DFT results

* InZn2SiAs4 (Fmm2): r2SCAN meta-GGA DOS near E_F (about ±0.4 eV) 0.383 states/eV per atom
* Zr3GaN (zirconium gallium nitride) (Cmcm), C-on-N substitution (CN), 1/6 substitution: DFT-LDA DOS near E_F (about ±0.4 eV) 0.630 states/eV per atom
* Nb5Te4 (niobium telluride) (I4/m), Bi-on-Nb substitution (BiNb) (12-fold site), 1/15 substitution: LAK DOS near E_F (about ±0.4 eV) 0.375 states/eV per atom
* TiHf2NbO8 (titanium hafnium niobium oxide) (P1), neutral missing Hf atom (VHf) (site 2 of 2), 36-atom supercell: r2SCAN meta-GGA DOS near E_F (about ±0.4 eV) 0.003 states/eV per atom, net μ_spin per cell 1 μB, maximum local spin moment 0.545 μB